First-principles data

According to rev-vdW-DF2, a neutral I vacancy in Ra2AsI [R-3m] (28-atom cell) (remark: doubtful: the moment doesn't fit the electron count, so bands are partly filled on this k-mesh) has a total magnetic moment per cell of 0.770 μB and a largest single-site spin moment (m_max) of 0.010 μB.
According to DFT (r2SCAN), a neutral native chromium interstitial (Cr_i) in AuInCr4S8 [F-43m] (28-atom supercell) (remark: doubtful: the moment doesn't fit the electron count, so bands are partly filled on this k-mesh) has a total magnetic moment per cell of 29.1 μB and a largest single-site spin moment (m_max) of 3.483 μB.
At the DFT-PBEsol level, Na3Fe3Se6H2O22 [P1] (near configuration) shows a total magnetic moment per cell of 13 μB and a largest single-site spin moment (m_max) of 3.786 μB.
According to LDA+U, an iridium atom occupying a magnesium lattice site (Ir_Mg) in geikielite (magnesium titanate) [R-3] (1/8 substitution) has a total magnetic moment per cell of 1 μB and a largest single-site spin moment (m_max) of 0.231 μB.
At the DFT (r2SCAN) level, a germanium atom occupying an arsenic lattice site (Ge_As) (site 1 of 2) in Ba8AgAs5 [I-4] (10% Ge-doped) shows a total magnetic moment per cell of 1 μB.
At the TASK level, Bi substituting for Mo (site 1 of 2) in beta-MgMoO4 [C2/m] (1 in 4) shows a total magnetic moment per cell of 0.996 μB and a largest single-site spin moment (m_max) of 0.392 μB.
At the DFT-PBEsol level, Cd substituting for In in GdInO3 [P63cm] (1 in 6) shows a total magnetic moment per cell of 41 μB and a largest single-site spin moment (m_max) of 6.856 μB.
According to DFT-PBEsol, a neutral vacant fluorine site (Va_F) (site 3 of 3) in MgMoF5 [C2/c] (28-atom supercell) (remark: not the ground state) has a total magnetic moment per cell of 13 μB and a largest single-site spin moment (m_max) of 2.198 μB.
According to r2SCAN+rVV10, an aluminum atom occupying a germanium lattice site (Al_Ge) in BaB2GeO6 [R-3] (1/7 substitution) has a total magnetic moment per cell of 1 μB and a largest single-site spin moment (m_max) of 0.080 μB.
According to DFT (r2SCAN), a barium atom occupying a rubidium lattice site (Ba_Rb) in RbCN5O2 [P1] (1/4 substitution) has a total magnetic moment per cell of 1 μB and a largest single-site spin moment (m_max) of 0.187 μB.
At the BEEF-vdW level, an arsenic atom occupying a phosphorus lattice site (As_P) (site 2 of 2) in MgCu2P2O8 [P1] (1/8 substitution) shows a total magnetic moment per cell of 0.001 μB and a largest single-site spin moment (m_max) of 0.609 μB.
According to AM05, a neutral As vacancy in zinc-blende InAs [F-43m] (32-atom cell) (remark: doubtful) has a total magnetic moment per cell of 0.331 μB and a largest single-site spin moment (m_max) of 0.019 μB.
At the DFT-PBEsol level, a neutral iodine-on-sodium antisite defect (I_Na) in NaICl2 [R-3m] (28-atom supercell) shows a total magnetic moment per cell of 1.999 μB and a largest single-site spin moment (m_max) of 0.711 μB.
At the DFT (LDA) level, neutral hydrogen at an interstitial site (H_i) in Na2RhF6 [P-31m] (27-atom supercell) shows a total magnetic moment per cell of 2 μB and a largest single-site spin moment (m_max) of 0.576 μB.
According to mBEEF, an indium atom occupying a lithium lattice site (In_Li) in LiLa2FeO6 [R-3] (1/4 substitution) (remark: not the ground state) has a total magnetic moment per cell of 10 μB and a largest single-site spin moment (m_max) of 2.155 μB.
At the DFT-PBEsol level, a rhodium atom occupying a platinum lattice site (Rh_Pt) in Ba4PtO6 [R-3c] (1/4 substitution) shows a total magnetic moment per cell of 0.994 μB and a largest single-site spin moment (m_max) of 0.445 μB.